Relaxed structures from a DFT study of interstitial Cr at the Frank partial of vacancy type in Si (Fd-3m)

They can include metastable forms and reference structures, such as a clean host or a free molecule. Learned potentials proposed many of the starting structures, and made any amorphous part.

The defect in the perfect supercell (CrSi576, charge +1, net moment 5 μB), relaxed in r2SCAN:
577
Lattice="20.0042 -18.8602 0 20.0042 18.8602 0 0 0 15.3993" pbc="T T T"
Si 20.004 -16.502 0
Si 22.226 -15.717 0
Si 15.559 -13.357 0
Si 22.225 -13.36 0
Si 17.782 -12.573 0
Si 24.448 -12.576 0.001
Si 11.114 -10.215 0
Si 17.78 -10.216 0
Si 24.435 -10.218 0.003
Si 13.336 -9.43 0
Si 20.002 -9.43 0
Si 26.654 -9.425 0.018
Si 13.336 -7.073 0
Si 20.002 -7.073 0
Si 26.666 -7.068 0
Si 8.892 -6.286 0
Si 15.559 -6.287 0
Si 22.224 -6.286 0
Si 28.89 -6.283 0.011
Si 8.892 -3.929 0
Si 15.559 -3.93 0
Si 22.225 -3.929 0
Si 28.889 -3.924 0
Si 35.567 -3.924 0.005
Si 4.447 -3.143 0
Si 11.114 -3.145 0
Si 17.781 -3.144 0
Si 24.447 -3.141 0
Si 31.107 -3.127 0.018
Si 4.445 -0.786 0
Si 11.114 -0.787 0
Si 17.783 -0.787 0
Si 24.449 -0.784 0
Si 31.116 -0.771 0.004
Si 37.787 -0.783 0.001
Si 0.002 0.001 0
Si 6.668 -0.001 0
Si 13.337 -0.003 0
Si 20.005 -0.001 0
Si 26.671 0.002 0
Si 33.342 0.005 0.002
Si 6.666 2.356 0
Si 13.338 2.354 0
Si 20.006 2.356 0
Si 26.672 2.36 0
Si 33.341 2.362 0.001
Si 8.89 3.139 0
Si 15.56 3.138 -0.001
Si 22.228 3.143 0
Si 28.894 3.146 0
Si 35.564 3.146 0
Si 8.889 5.497 0.003
Si 15.566 5.496 0
Si 22.229 5.501 0
Si 28.895 5.503 0
Si 17.787 6.284 0
Si 24.451 6.288 0
Si 31.118 6.288 0
Si 11.105 8.631 0.016
Si 17.789 8.64 0
Si 24.453 8.645 0
Si 20.01 9.431 0
Si 26.674 9.431 0
Si 13.347 11.801 0.017
Si 20.008 11.788 0.001
Si 26.674 11.788 0
Si 22.231 12.575 0
Si 22.229 14.932 0
Si 17.786 15.72 0.001
Si 13.391 9.392 0.092
Si 18.893 -15.716 1.925
Si 18.892 -13.359 1.925
Si 25.559 -13.361 1.926
Si 14.447 -12.572 1.925
Si 21.115 -12.574 1.925
Si 14.447 -10.215 1.925
Si 21.11 -10.217 1.926
Si 27.78 -10.22 1.928
Si 10.003 -9.429 1.925
Si 16.669 -9.43 1.925
Si 23.331 -9.429 1.929
Si 30.001 -9.424 1.933
Si 10.003 -7.072 1.925
Si 16.669 -7.073 1.925
Si 23.335 -7.072 1.925
Si 30.003 -7.069 1.931
Si 12.225 -6.287 1.925
Si 18.892 -6.287 1.925
Si 25.557 -6.284 1.927
Si 32.221 -6.282 1.933
Si 5.558 -3.929 1.925
Si 12.225 -3.93 1.925
Si 18.893 -3.93 1.924
Si 25.558 -3.927 1.925
Si 32.232 -3.923 1.929
Si 7.78 -3.144 1.925
Si 14.448 -3.145 1.925
Si 21.114 -3.143 1.925
Si 27.78 -3.14 1.927
Si 34.454 -3.139 1.928
Si 1.112 -0.785 1.925
Si 7.779 -0.787 1.925
Si 14.448 -0.787 1.925
Si 21.116 -0.786 1.925
Si 27.783 -0.782 1.925
Si 34.453 -0.781 1.926
Si 3.335 0 1.925
Si 10.002 -0.003 1.925
Si 16.671 -0.003 1.924
Si 23.338 0.001 1.925
Si 30.003 0.007 1.929
Si 36.676 0.003 1.926
Si 3.333 2.357 1.925
Si 10.001 2.354 1.926
Si 16.673 2.355 1.925
Si 23.339 2.358 1.925
Si 30.006 2.364 1.926
Si 36.675 2.36 1.925
Si 5.556 3.142 1.925
Si 12.224 3.138 1.925
Si 18.895 3.141 1.925
Si 25.561 3.145 1.925
Si 32.229 3.146 1.926
Si 12.223 5.496 1.928
Si 18.896 5.499 1.926
Si 25.562 5.502 1.925
Si 32.229 5.503 1.925
Si 7.778 6.284 1.927
Si 14.452 6.26 1.931
Si 21.118 6.286 1.925
Si 27.784 6.288 1.925
Si 21.12 8.643 1.925
Si 27.785 8.645 1.925
Si 16.698 9.435 1.932
Si 23.342 9.431 1.925
Si 16.675 11.792 1.93
Si 23.341 11.788 1.925
Si 18.898 12.577 1.926
Si 25.563 12.574 1.925
Si 18.896 14.934 1.927
Si 21.119 15.718 1.925
Si 14.493 8.613 1.995
Si 20.004 -16.502 3.85
Si 22.227 -15.717 3.85
Si 15.558 -13.358 3.85
Si 22.226 -13.36 3.85
Si 17.781 -12.573 3.85
Si 24.448 -12.574 3.85
Si 11.114 -10.215 3.85
Si 24.447 -10.217 3.85
Si 13.336 -9.43 3.85
Si 13.336 -7.072 3.85
Si 20.002 -7.073 3.85
Si 8.892 -6.287 3.85
Si 15.558 -6.287 3.85
Si 8.891 -3.929 3.85
Si 15.559 -3.93 3.85
Si 22.225 -3.929 3.85
Si 4.447 -3.143 3.85
Si 11.114 -3.145 3.85
Si 17.782 -3.145 3.849
Si 4.446 -0.786 3.85
Si 11.114 -0.787 3.85
Si 17.783 -0.788 3.849
Si 24.449 -0.784 3.85
Si 0.002 0.001 3.85
Si 6.668 -0.001 3.85
Si 13.336 -0.003 3.85
Si 20.005 -0.001 3.85
Si 6.667 2.356 3.85
Si 20.007 2.356 3.849
Si 26.672 2.359 3.85
Si 8.89 3.14 3.85
Si 22.228 3.143 3.85
Si 22.229 5.5 3.85
Si 24.451 6.287 3.85
Si 31.117 6.288 3.85
Si 24.453 8.645 3.85
Si 26.675 9.431 3.849
Si 26.673 11.788 3.85
Si 22.23 12.575 3.85
Si 17.779 -10.216 3.85
Si 20.001 -9.43 3.851
Si 26.669 -9.429 3.851
Si 26.669 -7.072 3.85
Si 22.224 -6.286 3.85
Si 28.89 -6.283 3.854
Si 28.893 -3.926 3.851
Si 35.566 -3.925 3.852
Si 24.447 -3.141 3.85
Si 31.115 -3.14 3.852
Si 31.118 -0.782 3.85
Si 37.787 -0.783 3.85
Si 26.671 0.002 3.85
Si 33.341 0.003 3.851
Si 13.337 2.354 3.85
Si 33.341 2.361 3.85
Si 15.561 3.133 3.852
Si 28.894 3.147 3.851
Si 35.563 3.145 3.85
Si 8.889 5.497 3.851
Si 15.567 5.489 3.858
Si 28.895 5.504 3.85
Si 11.111 6.283 3.851
Si 17.786 6.284 3.851
Si 11.112 8.639 3.853
Si 17.797 8.641 3.858
Si 13.33 9.436 3.867
Si 20.016 9.432 3.852
Si 13.341 11.792 3.853
Si 20.008 11.789 3.851
Si 15.562 12.578 3.852
Si 22.229 14.932 3.85
Si 17.784 15.72 3.851
Si 18.893 -15.716 5.775
Si 18.892 -13.359 5.774
Si 25.559 -13.361 5.774
Si 14.447 -12.572 5.775
Si 21.115 -12.573 5.774
Si 14.446 -10.215 5.774
Si 21.114 -10.216 5.774
Si 27.781 -10.218 5.774
Si 10.003 -9.429 5.775
Si 16.668 -9.43 5.774
Si 23.336 -9.43 5.774
Si 30.002 -9.429 5.775
Si 10.002 -7.072 5.775
Si 16.669 -7.073 5.774
Si 23.336 -7.073 5.774
Si 30.006 -7.072 5.775
Si 12.225 -6.287 5.775
Si 18.892 -6.287 5.774
Si 25.557 -6.285 5.775
Si 32.227 -6.282 5.775
Si 5.558 -3.929 5.775
Si 12.225 -3.93 5.774
Si 18.892 -3.93 5.774
Si 25.559 -3.928 5.775
Si 32.23 -3.925 5.775
Si 7.78 -3.144 5.775
Si 14.448 -3.145 5.774
Si 21.114 -3.143 5.774
Si 27.781 -3.14 5.775
Si 34.452 -3.139 5.775
Si 1.112 -0.785 5.775
Si 7.78 -0.787 5.774
Si 14.448 -0.787 5.774
Si 21.116 -0.786 5.774
Si 27.783 -0.783 5.775
Si 34.453 -0.782 5.775
Si 3.335 0 5.775
Si 10.002 -0.002 5.774
Si 16.672 -0.006 5.774
Si 23.338 0.001 5.775
Si 30.006 0.003 5.775
Si 36.676 0.002 5.775
Si 16.675 2.349 5.774
Si 3.333 2.357 5.774
Si 10.002 2.355 5.774
Si 23.339 2.358 5.775
Si 30.007 2.36 5.775
Si 36.675 2.36 5.775
Si 5.556 3.142 5.774
Si 12.224 3.139 5.775
Si 18.896 3.14 5.775
Si 25.561 3.145 5.775
Si 32.229 3.146 5.775
Si 12.225 5.497 5.774
Si 18.898 5.498 5.775
Si 25.562 5.502 5.775
Si 32.229 5.503 5.775
Si 7.777 6.285 5.774
Si 14.447 6.282 5.775
Si 21.119 6.286 5.775
Si 27.784 6.289 5.775
Si 14.457 8.639 5.775
Si 21.125 8.643 5.775
Si 27.785 8.646 5.775
Si 16.677 9.433 5.776
Si 23.345 9.431 5.775
Si 16.675 11.79 5.775
Si 23.341 11.788 5.775
Si 18.897 12.576 5.775
Si 25.563 12.575 5.775
Si 18.895 14.933 5.775
Si 21.118 15.718 5.775
Si 20.004 -16.502 7.699
Si 22.227 -15.717 7.699
Si 15.558 -13.358 7.699
Si 22.225 -13.36 7.699
Si 17.781 -12.573 7.699
Si 24.448 -12.574 7.698
Si 11.113 -10.215 7.7
Si 17.779 -10.216 7.699
Si 24.447 -10.217 7.699
Si 13.336 -9.43 7.7
Si 20.001 -9.43 7.698
Si 26.669 -9.429 7.697
Si 13.336 -7.072 7.7
Si 20.002 -7.073 7.699
Si 26.669 -7.072 7.699
Si 8.892 -6.287 7.7
Si 15.558 -6.287 7.699
Si 22.225 -6.286 7.699
Si 28.89 -6.282 7.695
Si 8.891 -3.929 7.7
Si 15.559 -3.93 7.699
Si 22.225 -3.929 7.699
Si 28.893 -3.926 7.699
Si 35.566 -3.925 7.698
Si 4.447 -3.143 7.7
Si 11.114 -3.145 7.7
Si 17.782 -3.145 7.7
Si 24.447 -3.142 7.699
Si 31.115 -3.14 7.698
Si 4.446 -0.786 7.699
Si 11.114 -0.787 7.699
Si 17.783 -0.788 7.7
Si 24.449 -0.784 7.699
Si 31.118 -0.782 7.699
Si 37.787 -0.783 7.699
Si 0.002 0.001 7.699
Si 6.668 -0.001 7.699
Si 13.336 -0.003 7.699
Si 20.005 -0.001 7.7
Si 26.671 0.002 7.699
Si 33.341 0.003 7.699
Si 6.667 2.356 7.699
Si 13.337 2.354 7.699
Si 20.006 2.356 7.7
Si 26.673 2.359 7.7
Si 33.34 2.361 7.7
Si 8.89 3.14 7.699
Si 15.562 3.133 7.697
Si 22.228 3.143 7.7
Si 28.894 3.147 7.699
Si 35.563 3.145 7.699
Si 8.889 5.497 7.697
Si 15.567 5.489 7.691
Si 22.229 5.5 7.7
Si 28.895 5.504 7.699
Si 11.111 6.283 7.697
Si 17.786 6.284 7.699
Si 24.451 6.287 7.7
Si 31.117 6.288 7.7
Si 11.112 8.64 7.697
Si 17.796 8.642 7.693
Si 24.453 8.645 7.701
Si 13.33 9.436 7.683
Si 20.015 9.432 7.698
Si 26.675 9.431 7.7
Si 13.341 11.792 7.697
Si 20.008 11.789 7.7
Si 26.673 11.788 7.7
Si 15.562 12.578 7.698
Si 22.23 12.575 7.7
Si 22.229 14.932 7.7
Si 17.784 15.72 7.699
Si 18.893 -15.716 9.624
Si 18.892 -13.359 9.624
Si 25.559 -13.362 9.623
Si 14.447 -12.572 9.624
Si 21.114 -12.574 9.624
Si 14.447 -10.215 9.624
Si 21.11 -10.217 9.623
Si 27.78 -10.22 9.62
Si 10.003 -9.429 9.625
Si 16.669 -9.43 9.624
Si 23.331 -9.429 9.62
Si 30 -9.423 9.617
Si 10.003 -7.072 9.624
Si 16.669 -7.073 9.624
Si 23.335 -7.072 9.624
Si 30.003 -7.069 9.618
Si 12.225 -6.287 9.624
Si 18.892 -6.287 9.624
Si 25.557 -6.284 9.623
Si 32.221 -6.282 9.617
Si 5.558 -3.929 9.624
Si 12.225 -3.93 9.624
Si 18.892 -3.93 9.624
Si 25.558 -3.927 9.624
Si 32.232 -3.923 9.622
Si 7.78 -3.144 9.624
Si 14.448 -3.145 9.624
Si 21.114 -3.143 9.624
Si 27.78 -3.14 9.623
Si 34.454 -3.139 9.622
Si 1.112 -0.785 9.624
Si 7.779 -0.787 9.624
Si 14.448 -0.787 9.624
Si 21.116 -0.786 9.624
Si 27.782 -0.782 9.624
Si 34.453 -0.781 9.623
Si 3.335 0 9.624
Si 10.002 -0.003 9.624
Si 16.671 -0.003 9.625
Si 23.338 0.001 9.624
Si 30.003 0.008 9.62
Si 36.676 0.003 9.624
Si 3.333 2.357 9.624
Si 10.001 2.354 9.623
Si 16.673 2.355 9.624
Si 23.339 2.358 9.625
Si 30.006 2.364 9.623
Si 36.674 2.36 9.624
Si 5.556 3.142 9.623
Si 12.224 3.138 9.624
Si 18.895 3.141 9.624
Si 25.561 3.145 9.624
Si 32.229 3.146 9.624
Si 12.223 5.496 9.62
Si 18.897 5.499 9.624
Si 25.562 5.502 9.625
Si 32.229 5.503 9.624
Si 7.777 6.284 9.621
Si 14.452 6.261 9.618
Si 21.118 6.286 9.625
Si 27.784 6.288 9.625
Si 14.492 8.613 9.556
Si 21.12 8.644 9.625
Si 27.785 8.645 9.625
Si 16.697 9.436 9.62
Si 23.342 9.431 9.625
Si 16.674 11.792 9.621
Si 23.341 11.788 9.625
Si 18.898 12.577 9.625
Si 25.563 12.574 9.625
Si 18.896 14.934 9.624
Si 21.118 15.718 9.625
Si 20.003 -16.502 11.549
Si 22.226 -15.718 11.549
Si 15.559 -13.357 11.549
Si 22.225 -13.36 11.548
Si 17.782 -12.573 11.549
Si 24.447 -12.576 11.547
Si 11.114 -10.215 11.549
Si 17.78 -10.216 11.549
Si 24.435 -10.219 11.545
Si 13.336 -9.43 11.549
Si 20.002 -9.43 11.549
Si 26.654 -9.425 11.531
Si 13.336 -7.073 11.549
Si 20.002 -7.073 11.549
Si 26.666 -7.069 11.549
Si 8.892 -6.286 11.549
Si 15.559 -6.287 11.549
Si 22.224 -6.286 11.549
Si 28.89 -6.283 11.539
Si 8.892 -3.929 11.549
Si 15.559 -3.93 11.549
Si 22.225 -3.929 11.549
Si 28.889 -3.924 11.55
Si 35.566 -3.924 11.546
Si 4.447 -3.143 11.549
Si 11.114 -3.144 11.549
Si 17.781 -3.144 11.549
Si 24.447 -3.141 11.549
Si 31.106 -3.126 11.532
Si 4.445 -0.786 11.549
Si 11.114 -0.787 11.549
Si 17.783 -0.787 11.549
Si 24.449 -0.784 11.549
Si 31.116 -0.77 11.546
Si 37.787 -0.783 11.549
Si 0.002 0.001 11.549
Si 6.668 -0.002 11.549
Si 13.337 -0.003 11.549
Si 20.005 -0.001 11.549
Si 26.671 0.003 11.549
Si 33.342 0.005 11.548
Si 6.667 2.356 11.548
Si 13.338 2.354 11.548
Si 20.006 2.356 11.549
Si 26.672 2.36 11.549
Si 33.341 2.362 11.549
Si 8.89 3.139 11.549
Si 15.56 3.138 11.55
Si 22.228 3.143 11.549
Si 28.894 3.146 11.549
Si 35.564 3.146 11.549
Si 8.889 5.497 11.545
Si 15.566 5.496 11.549
Si 22.229 5.501 11.549
Si 28.895 5.503 11.549
Si 17.787 6.284 11.55
Si 24.451 6.288 11.55
Si 31.118 6.288 11.549
Si 11.103 8.631 11.534
Si 24.452 8.645 11.55
Si 13.39 9.392 11.458
Si 26.674 9.431 11.55
Si 13.347 11.801 11.534
Si 20.008 11.788 11.549
Si 26.674 11.788 11.549
Si 22.231 12.575 11.549
Si 22.229 14.932 11.549
Si 17.786 15.72 11.549
Si 11.115 6.275 11.551
Si 17.789 8.64 11.55
Si 20.01 9.431 11.55
Si 15.571 12.578 11.552
Si 18.895 -15.714 13.474
Si 18.893 -13.357 13.474
Si 25.55 -13.369 13.474
Si 14.448 -12.572 13.474
Si 21.116 -12.573 13.474
Si 14.447 -10.215 13.474
Si 21.112 -10.216 13.474
Si 27.699 -10.246 13.474
Si 29.898 -9.467 13.475
Si 10.003 -9.43 13.474
Si 16.67 -9.43 13.474
Si 23.334 -9.429 13.474
Si 10.003 -7.072 13.474
Si 16.669 -7.073 13.474
Si 23.334 -7.072 13.474
Si 29.988 -7.058 13.475
Si 12.225 -6.287 13.474
Si 18.892 -6.287 13.474
Si 25.556 -6.283 13.474
Si 32.23 -6.171 13.475
Si 5.558 -3.929 13.474
Si 12.225 -3.93 13.474
Si 18.892 -3.93 13.474
Si 25.557 -3.926 13.474
Si 32.229 -3.838 13.475
Si 7.781 -3.144 13.474
Si 14.448 -3.145 13.474
Si 21.114 -3.143 13.474
Si 27.779 -3.139 13.474
Si 34.473 -3.127 13.475
Si 1.111 -0.786 13.474
Si 7.779 -0.787 13.474
Si 14.448 -0.787 13.474
Si 21.116 -0.786 13.474
Si 27.782 -0.782 13.474
Si 34.457 -0.771 13.475
Si 3.334 -0.002 13.474
Si 10.002 -0.003 13.474
Si 16.671 -0.003 13.474
Si 23.338 0.001 13.474
Si 30.004 0.005 13.475
Si 36.681 0.007 13.475
Si 3.33 2.355 13.474
Si 10.001 2.355 13.474
Si 16.673 2.354 13.474
Si 23.339 2.358 13.474
Si 30.006 2.362 13.474
Si 36.676 2.363 13.474
Si 5.553 3.136 13.474
Si 12.225 3.135 13.474
Si 18.895 3.141 13.474
Si 25.561 3.145 13.475
Si 32.229 3.145 13.475
Si 12.226 5.492 13.474
Si 18.897 5.498 13.474
Si 25.562 5.502 13.475
Si 32.229 5.503 13.474
Si 7.772 6.262 13.474
Si 14.446 6.275 13.474
Si 21.119 6.287 13.475
Si 27.784 6.288 13.475
Si 14.468 8.63 13.475
Si 21.12 8.644 13.475
Si 27.785 8.645 13.474
Si 16.682 9.437 13.475
Si 23.342 9.431 13.475
Cr 12.225 10.217 13.474
Si 16.679 11.791 13.475
Si 23.341 11.788 13.475
Si 18.901 12.577 13.475
Si 25.563 12.574 13.474
Si 18.895 14.933 13.475
Si 21.118 15.718 13.475
Si 11.116 6.275 15.396
Si 15.571 12.578 15.397
